First-principles data

Calculations on GaAlNSb (space group P3m1) with r²SCAN+SOC (remark: doubtful: it includes the strain energy of another functional's geometry) yield a formation energy from the elements of -0.12 eV/atom.
Calculations on RbCdGeAs2 (space group P-1) with HSE06@PBE yield a theoretical minimum direct band gap of 1.304 eV.
With HSE06@PBE, we obtain for a sheet of MoSSe (-1% biaxial strain in its plane) (remark: doubtful) a conduction band minimum below the vacuum level of 3.23 eV.
With DFT (PBE), we obtain for ScInGa2O6 (space group Cm) a volume per atom of 12.5 Å3/atom.